DFT results

PBEsol run on In5NP2As2 [Cm], (010) surface, 8.2 Å film finished: surface energy γ = 0.59 J m-2